Simulation summary

Crystal; Space group; System; Method; Remark; Result
Ni7Er3B2; P6_3/mmc; -; r2SCAN; -; g(EF) 0.46 per eV per atom
RuTeSe; P213; 99Ru Mössbauer spectrum; r2SCAN; -; "Ru isomer shift relative to Ru metal -0.60 mm/s; e²qQ for Ru -0.40 mm/s; zz component of the Ru electric-field-gradient tensor in its principal axis system -5.14 ×10²¹ V/m²; asymmetry parameter η of the Ru EFG tensor 0.00"
C14H20N2O; P-1; -; r2SCAN+SOC; -; "spin-orbit-induced spin splitting in the valence band 0.00 meV; linear spin-splitting coefficient for holes 0.00 eV Å; conduction-band spin splitting Δc 0.00 meV; conduction band spin splitting parameter αc 0.00 eV Å"
Pt3IrNb12; Pmmm; -; r2SCAN; -; "400–700 nm absorption cross section per volume of a sphere in water in the small-particle limit 9.4 μm²/μm³; 700–1350 nm absorption cross section per volume of a sphere in water in the small-particle limit 2.9 μm²/μm³"
Tl3OI; P6_3/mmc; -; r2SCAN+rVV10; -; "mean Tl Bader volume 28.8 Å3; mean O Bader volume 13.5 Å3; mean I Bader volume 42.9 Å3"
BiGa2Sc5; I4/mcm; -; r2SCAN; -; "shortest Ga–Ga distance 2.79 Å; Sc–Ga nearest-neighbor distance 2.84 Å; Sc–Bi nearest-neighbor distance 3.11 Å"
AuNi3La4; Pmm2; -; r2SCAN; metallic, and in good metals electrons carry most of the heat; "Pugh's ductility index (B/G) 4.11; longitudinal acoustic velocity 3.19 km/s; transverse elastic wave velocity vt 1.37 km/s; average speed of sound 1.55 km/s; θD 159 K; minimum lattice thermal conductivity κ_min 0.40 W/(m·K)"
NiZrAs; P-6m2; -; r2SCAN; -; K0 162 GPa
In2Ir2Co2MnTi; P-4m2; -; r2SCAN; -; "magnitude of the Ti spin magnetic moment with spin-orbit coupling 0.41 Bohr magnetons; magnitude of the Mn spin magnetic moment with spin-orbit coupling 3.66 Bohr magnetons; magnitude of the Co spin magnetic moment with spin-orbit coupling 1.42 Bohr magnetons; net spin magnetisation including spin-orbit coupling 5.54 μB per formula unit"
Au4AgCa; F-43m; -; r2SCAN; -; "G 30.1 GPa; elastic modulus 82.5 GPa; lateral contraction ratio ν 0.37; volumetric mass density 13.1 g/cm^3; bulk modulus B 109 GPa; Ranganathan–Ostoja-Starzewski anisotropy index 0.42"
ZnRu2La8; C2/m; -; r2SCAN; -; g(EF) 0.97 per eV per atom
Ba2SrCr2O8; P1; -; r2SCAN+U shifted to the HSE06 gap; -; "computed energy difference ΔE (absorption onset minus band gap) 0.04 eV; direct absorption onset at α = 10 μm⁻¹ 2.46 eV; α at 589 nm (direct transitions only) 0.00 per μm; ideal solar cell efficiency for a 0.5 μm thick absorber with direct absorption only 9.5 %"
MnMgLaSi2; I-4m2; -; r2SCAN; -; "bare conduction-electron plasma energy Ep 3.16 eV; minimum unscreened plasma energy over polarizations 2.94 eV; position of the lowest plasmon resonance 14.17 eV; fraction of incident sunlight absorbed by an opaque specimen 50 %; luminous transmittance T_lum for a 10 nm thin film 27 %; hyperbolic spectral bandwidth Δ(ħω) 0.00 eV"
NiSrOS; P4/nmm; -; r2SCAN shifted to the HSE06 gap; -; "ordinary refractive index at 589 nm 2.21; refractive index n in the crystallographic c direction at λ = 589 nm 2.19"
RhFeTa4; P4/mcc; -; r2SCAN; -; g(EF) 0.67 per eV per atom
URb2GeTe4; P2/m; -; r2SCAN+rVV10; -; formation energy per atom -0.9 eV atom⁻¹